formula	space group	functional	volume [Å³ per atom]
Cs3NaAu2AsP	Pm	r2SCAN	37.3